Calculated properties

the Ca + Pt system (two neutral atoms in free space) (lowest state found, referenced to the free atoms) was studied in scalar-relativistic Hartree-Fock (remark: not checked against measurements; lacks spin-orbit coupling, which matters here), where its interaction energy (1.6 Å apart) equals 9.720 eV, its interaction energy (1.8 Å apart) equals 3.690 eV and its interaction energy (2 Å apart) equals 1.123 eV.

the H + Se system (two neutral atoms in free space) (lowest state found, referenced to the free atoms) was studied in scalar-relativistic CCSD(T) (remark: not checked against measurements), where its interaction energy (0.6 Å apart) equals 47.24 eV, its interaction energy (0.7 Å apart) equals 26.97 eV, its interaction energy (0.8 Å apart) equals 14.49 eV, its interaction energy (0.9 Å apart) equals 6.832 eV, its interaction energy (1 Å apart) equals 2.183 eV and its interaction energy (1.1 Å apart) equals -0.576 eV.

Within scalar-relativistic r2SCAN, an isolated pair of neutral Na and Mg atoms (lowest electronic state found, relative to the separate atoms) (remark: not checked against measurements) is found to have an interaction energy (2.4 Å apart) of 0.561 eV, an interaction energy (2.6 Å apart) of 0.170 eV, an interaction energy (2.8 Å apart) of -0.061 eV and an interaction energy (3 Å apart) of -0.184 eV.

Within scalar-relativistic LDA, an isolated pair of neutral Na and Ru atoms (lowest electronic state found, relative to the separate atoms) (remark: not checked against measurements) is found to have an interaction energy (1.1 Å apart) of 50.76 eV, an interaction energy (1.2 Å apart) of 32.29 eV, an interaction energy (1.3 Å apart) of 20.11 eV, an interaction energy (1.4 Å apart) of 12.46 eV, an interaction energy (1.5 Å apart) of 7.771 eV and an interaction energy (1.6 Å apart) of 4.915 eV.

Within scalar-relativistic LDA, the Te + Ba system (two neutral atoms in free space) (lowest state found, referenced to the free atoms) (remark: not checked against measurements) is found to have an interaction energy (1.4 Å apart) of 76.02 eV, an interaction energy (1.5 Å apart) of 53.37 eV, an interaction energy (1.6 Å apart) of 37.19 eV, an interaction energy (1.8 Å apart) of 17.20 eV, an interaction energy (2 Å apart) of 6.479 eV and an interaction energy (2.2 Å apart) of 0.522 eV.

Within scalar-relativistic Hartree-Fock, the Al + K system (two neutral atoms in free space) (lowest state found, referenced to the free atoms) (remark: not checked against measurements) is found to have an interaction energy (2.6 Å apart) of 0.630 eV and an interaction energy (2.8 Å apart) of 0.330 eV.

Within scalar-relativistic CCSD(T), the Kr + Au system (two neutral atoms in free space) (lowest state found, referenced to the free atoms) (remark: not checked against measurements) is found to have an interaction energy (1.8 Å apart) of 7.687 eV, an interaction energy (2 Å apart) of 3.256 eV, an interaction energy (2.2 Å apart) of 1.396 eV, an interaction energy (2.4 Å apart) of 0.621 eV, an interaction energy (2.6 Å apart) of 0.285 eV and an interaction energy (2.8 Å apart) of 0.125 eV.

Within scalar-relativistic CCSD(T), the B + V system (two neutral atoms in free space) (lowest state found, referenced to the free atoms) (remark: not checked against measurements) is found to have an interaction energy (1.5 Å apart) of -0.181 eV and an interaction energy (1.6 Å apart) of -0.733 eV.